Q: What does r2SCAN give for Sr₃Ag₇Ga₂ in R3̄m?
A: The volume per atom is 22.4 Å^3/atom.